Simulation summary

Formula; Symmetry; System; Functional; Remark; min. optical phonon freq. at Γ (imag. as negative) [cm⁻¹]
t-zirconium dioxide; -; at 5 GPa; rigid-ion Morse (force field); doubtful: this method may have relaxed the cell to another structure than the given one; 457.4
cubic In4PAs3; P-43m; -0.8% strain applied along the [111] axis; PBEsol; -; 50.22
hexagonal MnCo; P-6m2; -; LDA; -; 230.3
osbornite (titanium nitride); -; +0.75% strain applied along the [110] axis; PET-OMAD-S (machine-learned potential); -; 528.4
tungsten disulfide; -; atomically thin sheet, biaxial in-plane strain ε = -2%; PBEsol; -; 301.3
tetragonal ruthenium(IV) oxide; P42/mnm; at 9 GPa; PET-OMat-S (machine-learned potential); -; 196.7
rhombohedral Pb2SSe; R-3m; sheared by +1.5% between the [1-100] and [0001] axes; MACE-MPA-0 (machine-learned potential); -; 28.50
ThCr2Si2-type YIr2Si2; -; at 6 GPa; LDA; -; 117.4